Calculated properties

[r²SCAN] Ca2ZrPt4Ge3 (P-4m2): principal EFG component Vzz at the Ca site = -0.71 ×10²¹ V/m², EFG asymmetry parameter η at the Ca site = 0.36, magnitude of CQ(Ca) = 0.698 MHz, position of the highest-frequency peak in the calcium NQR spectrum = 0.148 MHz, principal EFG component Vzz at the Zr site = 3.30 ×10²¹ V/m², EFG asymmetry parameter η at the Zr site = 0.00
[r²SCAN] BaCu₄As₃ (P4/mmm): elastic stiffness C11 = 144 GPa, elastic stiffness C12 = 30.3 GPa, elastic stiffness C13 = 56.5 GPa, elastic stiffness C33 = 91.7 GPa, elastic stiffness C44 = 24.3 GPa, elastic stiffness C66 = 17.9 GPa